First-principles data

| compound | space group | case | method | remark | result |
|---|---|---|---|---|---|
| BaMo2O4 | I41/amd | on the lattice of CaMo2O4 | rSCAN | - | computed smallest direct gap 0.341 eV |
| Al₈CuRhW₂ | P312 | - | MACE-MPA-0 (machine-learned potential) | - | formation energy -0.19 eV/atom |
| CdO₂S₂Zn₃ | C2 | - | DFT-PBEsol | - | electron effective mass 0.12 m_e |
| Ir₂NiSi₆ | P3̄m1 | - | SevenNet-l3i5 (machine-learned potential) | - | lowest optical phonon at the zone centre (negative if imaginary) 32.36 cm⁻¹ |
| Sr2PtZnN | P4/mmm | on the lattice of Sr2NiZnN | DFT (r2SCAN) | - | Drude plasma energy (mean over directions) 5.282 eV; Drude plasma energy (in the basal plane) 4.375 eV; Drude plasma energy (along c) 6.739 eV; resistivity times mean free path, ρλ (mean over directions) 11.59 10⁻¹⁶ Ω m²; resistivity times mean free path, ρλ (in the basal plane) 17.63 10⁻¹⁶ Ω m²; resistivity times mean free path, ρλ (along c) 6.878 10⁻¹⁶ Ω m² |
| NTi₄ | Pm3̄m | - | DFT (r2SCAN) | - | volume 14.4 Å³/atom |
| Ga₂HfMgO₆ | R3 | - | DFT (LDA) | doubtful: it includes the strain energy of another functional's geometry | formation energy -2.80 eV/atom |
| LaRu₂Sb₂ | I4/mmm | - | hybrid DFT (HSE06) | - | volume 21.6 Å³/atom |